Within HSE06, phosphorus in an interstitial position in ferroelectric LiNbO3 (remark: a lower state may be missing; this method missed its lab check on levels) is found to have a ZPL for capture of a valence-band hole (initial charge state +2) of 4.45 eV, a relaxation energy for hole capture in charge state +2 of 0.54 eV, a mean phonon energy ħω for hole capture at q = +2 of 92 meV, a HR factor S, lower limit (h⁺ capture, charge state +2) of 5.9, a classical activation energy for non-radiative capture of a hole by the defect with charge +2 of 7.09 eV and a luminescence peak if a centre of charge +2 captures a hole radiatively of 3.91 eV.
Within DD-RSH-CAM, gold in an interstitial position in ZrO2 (P4_2/nmc, #137) (remark: the guest may have taken a host atom's site; this charge state isn't settled) is found to have a d_min(Au–O), q = -1 of 2.41 Å.
Within r2SCAN+rVV10, a surface Ti atom (bonded to 7 Si, and to Cl of the adsorbate; 0.1 Å above the adsorbate-free surface's top heavy atom) beside reacted HCl (split into Cl (on Ti) and H (on Si and Ti)) on clean (001) face of TiSi2 in the C54 structure (θ = 0.64 nm⁻²) (remark: the thin slab distorts; the surface is metastable, as it has a lower form; includes a rearrangement of the slab; other products may be lower) is found to have a d_min(Ti–Si) of 2.58 Å, a longest Ti–Si bond of 2.83 Å and a r(Ti_surf–Cl_ads) of 2.56 Å.
interstitially segregated O at the Σ3 (111)[1-10] STGB in bcc Mo (1 O atom per 0.17 nm² of GB, loaded normal to the GB at 0 K, lateral dimensions fixed, 30-site bicrystal, minimum width 4.5 Å, GB spacing 14 Å, strain relative to the clean bicrystal length, tension positive) was studied in PBEsol, where its normal stress at 0% strain equals -6.1 GPa, its normal stress at 3% strain equals 5.9 GPa, its normal stress at 6% strain equals 15.0 GPa, its normal stress at 9% strain equals 21.6 GPa and its normal stress at 12% strain equals 24.4 GPa.
H at the coincidence interface of Mo(110) with Ru(0001) (one solute atom per 1.05 nm², matched at 15:16 surface cells, rotated by 24.7°, Ru strained by 3% and 0.9%) was studied in r2SCAN (remark: not checked against measurements; an idealized interface, with no sites tried inside the Ru), where its ΔEFS of an interstitial solute, bulk Mo site to Mo fracture surface (negative if bound) equals -1.39 eV.
Substitutional lanthanum on the titanium site in tetragonal perovskite BaTiO3 was studied in r2SCAN with HSE06 band edges (remark: the perfect host is probably unstable at 0 K; a further charge may be stable; this method missed its lab check), where its highest thermodynamically stable charge state equals 0.00 e and its lowest stable defect charge state equals -1 e.
A nitrogen antisite on the aluminum site in wurtzite AlN (P6_3mc, #186) (charge -3, spin 1/2, about C1 symmetry, nucleus: Al with 4 N at 1.81 to 1.90 Å, 2.89 Å from the atom with the most spin) was studied in DD-PBE0 on HSE06 geometries (remark: the isotropic part lacks core polarization), where its ²⁷Al isotropic hyperfine coupling constant equals -17.8 MHz and its b(²⁷Al) = (A∥ − A_iso)/2 equals 1.11 MHz.
Within HSE06 ΔSCF on r2SCAN+rVV10 geometries, a surface Hf atom (bonded to 6 O, and to Cl of the adsorbate; 1.3 Å below the adsorbate-free surface's top heavy atom) beside reacted Si(nPr)Cl3 (split into C3H7Cl2Si (on O) and Cl (on Hf)) on amorphous HfO2 with 6.7 OH per nm² (coverage 0.84 per nm²) (remark: its lab check passed, but had no case like this; one small patch, and a learned potential made the glass; other products may be lower; less sure for a transition metal in a compound) is found to have a hafnium 4f7/2 core-electron binding energy shift (ΔCEBE) from the same level in the substrate of 0.99 eV.